Computed values

When a vacancy of O next to a vacancy of Si in α-quartz SiO2 (P3221) (net spin 0 μB at charge 0 and 1 μB at charge -1, in a metastable form at charge -1) is calculated with r²SCAN (remark: this method missed its lab check), the (0/−) level relative to the valence band maximum is 2.60 eV and the (0/−) level's depth below the conduction band minimum is 4.01 eV.

We ran rev-vdW-DF2 on the band of the twist of NH2 bonded to two Hf (mixed with the wag of NH2 bonded to two Hf; 4 modes per cell) on aminated monoclinic HfO2(001), with 3.8 bridging NH2 and 3.8 bridging OH per nm² (1.1 nm² cell) (remark: not checked against measurements) and found that its absolute IR intensity A per cell (E-field perpendicular to the surface) is 4.6 km/mol.

We ran r²SCAN ΔSCF on r²SCAN+rVV10 geometries on a Cl atom (in AlCl2; bonded to Al; Cl-Al 2.13 Å) of reacted AlCl3 (split into AlCl2F (with F from the slab, on F) and Cl (on Si)) on Si(100)-(2×1) with two F atoms per dimer, one at each end (coverage 0.85 × 10¹⁴ cm⁻²) (remark: its lab check passed, but had no case like this; other products may be lower) and found that its Cl 2p3/2 binding energy (referenced to the vacuum level of the adsorbate-free surface, calibrated to one measured line) is 204.89 eV.

When monoclinic (P21/c) Hf0.5Zr0.5O2 with Ti on 6.25% of the cation sites (clamped to the polar phase's (111) plane at -2% biaxial strain, in its own lowest orientation, one quasi-random Hf15Zr15Ti2O64 cell) is calculated with r²SCAN+rVV10 (remark: the monoclinic phase is strongly distorted), the average dynamical charge of Ti, Born (transverse) is 5.27 e, the average dynamical charge of Hf, Born (transverse) is 5.22 e, the average dynamical charge of Zr, Born (transverse) is 5.31 e and the average dynamical charge of O, Born (transverse) is -2.63 e.

We ran B3LYP-D4/C-PCM on the third intermediate in the aqueous cleavage of the Si-N bond of Si(NHSiH3)3-NH2 (a cluster model of silicon nitride) by water (helped by H2SO4) (3 further explicit waters, etchant at 1 mol/L, its parts already together, associative path; at this point: adduct) and found that its Si–N distance to the leaving group is 2.000 angstrom, its Si–O distance to the incoming group is 1.663 angstrom and its angle θ between the newly formed bond and the bond to the leaving group (LG) is 85 °.

We ran HSE06 on r²SCAN geometries on an O atom (bonded to 1 In, 2 Ga and 1 Zn; 2.91 Å from the defect) at an O vacancy (charge 0; the missing O was bonded to 2 In, 1 Ga and 1 Zn; nearest metals Ga at 1.5 Å, Zn at 1.8 Å, In at 2.0 Å, In at 2.5 Å and Zn at 3.3 Å) in amorphous InGaZnO4 (cooled at 3 K/ps) (remark: such values missed their lab check; a learned potential made the glass) and found that its oxygen-17 quadrupolar coupling C_Q is 3.25 MHz.

When the decomposition of adsorbed SiIOH to adsorbed SiOH and adsorbed I on the silicon-terminated (10-11) face of hexagonal MoSi2 is calculated with rev-vdW-DF2 (remark: this method missed its lab check; the saddle has no imaginary mode on a rigid slab; the barrier may be too low, as DFT didn't follow the whole path), the activation energy from the adsorbed reactant is 0.41 eV.

When molybdenum on the indium site (Mo(In)) in cubic indium monophosphide (F-43m) (q = +1, S = 2/2, without phonon–carrier scattering, n_def = 1×10²⁰ cm⁻³) is calculated with r²SCAN + T-matrix and Boltzmann transport (remark: this method missed its lab check on dopants that give free carriers; the defect's scattering is probably a little low; leaves out scattering by the defect's spin or reorientation), the mean phonon-defect scattering rate τ⁻¹ at a frequency of 0.5 THz is 0.011 ns⁻¹, the mean phonon-defect scattering rate τ⁻¹ at a frequency of 1 THz is 0.42 ns⁻¹, the mean phonon-defect scattering rate τ⁻¹ at a frequency of 1.5 THz is 5.9 ns⁻¹, the mean phonon-defect scattering rate τ⁻¹ at a frequency of 2 THz is 28 ns⁻¹ and the mean phonon-defect scattering rate τ⁻¹ at a frequency of 3 THz is 53 ns⁻¹.

We ran HSE on a pair made of magnesium on the indium site and a vacancy on the oxygen sublattice (Mg(In)–V(O)) in bixbyite diindium trioxide (Ia-3) (charge-state-specific ground-state geometry) (remark: not checked against measurements) and found that its ΔV_rel (q = +1, EF = EV) is -1.8 Å³, its relaxation volume at charge +1, Fermi level at the bottom of the conduction band is 4.1 Å³, its min. slope of formation energy vs. (001) biaxial tensile strain across orientational variants of the defect, q = +1, EF = VBM is 17 meV/%, its maximum dE_f/dε over defect orientations for biaxial tensile strain in the (001) plane, q = +1, EF at the VBM is 24 meV/%, its strain sensitivity of the defect formation energy under [110] uniaxial tensile stress, signed minimum over orientations (q = +1, Fermi level at VBM) is -18 meV/% and its max. dE_f/dε over orientations (uniaxial stress ∥ [110], tensile ε > 0, q = +1, EF = E_VBM) is 31 meV/%.

When the dissociation of an isolated HfHCl2 molecule into HfCl2 and H⁻ upon capture of a free electron is calculated with ωB97M-V//ωB97X-D3(BJ) (remark: not checked against measurements), the 0 K thermochemical threshold energy is 2.16 eV.

When Ca on Rh's site at the top of the slip by 1/6[11-2] on (111) in Rh (Fm-3m) is calculated with r²SCAN, the Bader charge of Ca at the site nearest the fault plane is 1.21 e, the dNN(Ca), site closest to fault plane is 2.699 angstrom, the QTAIM charge of Ca at a site remote from the fault is 1.20 e, the distance between Ca and its closest neighboring atom, far from the fault is 2.741 angstrom and the relaxation volume Ω_rel in the bulk-like region distant from the fault is 7.3 Å³.

When a boron interstitial (B(i)) in diamond (carbon) (+1 charge state, 1 × 10²⁰ defects per cm³, excluding phonon scattering by free carriers) is calculated with r²SCAN + T-matrix and Boltzmann transport (remark: this method missed its lab check on dopants that give free carriers), the lattice thermal conductivity (LTC) at T = 200 K is 1040 W/m-K, the lattice thermal conductivity (LTC) at T = 400 K is 468 W/m-K and the lattice thermal conductivity (LTC) at T = 600 K is 402 W/m-K.